DFT results

AlCr2VS6 [R3]; r2SCAN; elastic constant (C15) 5.4 GPa
Cs3HoSc2Te6 [No. 12]; r2SCAN+rVV10; volume 36.4 Å³ per atom
Y4Bi2PSe [P2/m]; r2SCAN+rVV10; permittivity at 633 nm (ε1) 7.7; permittivity at 633 nm (ε2) 8.0
Y2Si [No. 63]; r2SCAN; shear modulus 38.5 GPa; Young's modulus 96.0 GPa; Poisson ratio 0.25; density 4.36 g/cm³; hydrostatic bulk modulus 61.5 GPa; universal anisotropy index 1.7
Co2(AsO4)(OH) [No. 58]; r2SCAN+U; Curie Weiss temperature -44 K
BaPt4Ge [No. 12]; r2SCAN; field gradient Vzz (Ba) -6.95 ×10²¹ V/m²; field gradient's asymmetry (Ba) 0.57; quadrupole coupling size (Ba) 39.7 MHz; highest NQR line (Ba) 20.9 MHz; field gradient Vzz (Ge) -8.04 ×10²¹ V/m²; field gradient's asymmetry (Ge) 0.87
TiMo4Al [C2/m]; r2SCAN; elastic constant (C11) 287 GPa; elastic constant (C12) 139 GPa; elastic constant (C13) 149 GPa; elastic constant (C22) 339 GPa; elastic constant (C23) 120 GPa; elastic constant (C33) 317 GPa
C3H12Ga2N2Se7 [No. 4]; r2SCAN+rVV10; elastic constant (C44) 5.8 GPa; elastic constant (C55) 9.1 GPa; elastic constant (C66) 10.3 GPa; elastic constant (C15) 2.0 GPa; elastic constant (C25) -0.4 GPa; elastic constant (C35) -2.4 GPa
Mg5Ga6 [No. 193]; r2SCAN; reflectance (450 nm) 75 %; reflectance (550 nm) 76 %; reflectance (633 nm) 71 %; reflectance (650 nm) 71 %
Ca3Cr2O7 [No. 139]; r2SCAN+U; bulk over shear modulus 1.94; longitudinal sound speed 8.27 km/s; transverse sound speed 4.57 km/s; mean sound speed 5.09 km/s; Debye temperature 676 K; minimum lattice thermal conductivity 1.9 W/(m K)
TlGaSnSe3 [Cmcm]; r2SCAN+rVV10; interband ε2 (3 eV) 12; interband ε2 (5 eV) 8.2
LiTlZnSe2 [No. 12]; r2SCAN; energy above hull 24 meV/atom; cohesive energy 2.92 eV/atom; density 5.98 g/cm³; formation energy with spin-orbit coupling -0.851 eV/atom
Zr2Pd3In [No. 164]; r2SCAN; interband ε2 (0.5 eV) 96; interband ε2 (0.75 eV) 61; interband ε2 (1 eV) 34; interband ε2 (1.25 eV) 20; interband ε2 (1.5 eV) 17; interband ε2 (2 eV) 12
IrGa [No. 12]; r2SCAN; absorption of a small sphere in water (400 to 700 nm) 15 μm²/μm³; absorption of a small sphere in water (700 to 1350 nm) 6.0 μm²/μm³
Sc6AgTe2 [No. 62]; r2SCAN; net spin moment (with spin-orbit coupling) 0.31 μB per formula unit
KLiSr2Cl6 [R3]; r2SCAN+rVV10; mean Bader charge (K) 0.85 e; mean Bader charge (Li) 0.92 e; mean Bader charge (Sr) 1.63 e; mean Bader charge (Cl) -0.84 e